Computed values

* amorphous In$_{2}$O$_{3}$ (a-In$_{2}$O$_{3}$), O atom (bonded to 4 In; 3.72 Å from the defect) at an O vacancy with one H 2.6 Å away (charge -1; as H on metal; the missing O was bonded to 4 In; the metals nearest to the vacant site are In at 1.8 Å, In at 2.1 Å, In at 2.3 Å, In at 3.0 Å and In at 3.9 Å): r²SCAN (remark: such values missed their lab check; a learned potential made the glass; it may ionize in a larger cell; metals trap two of the electrons, and in HSE06 such forms are almost never as stable as charge +1) ¹⁷O quadrupole coupling constant (C_Q) -1.78 MHz, η$_{Q}$ 0.10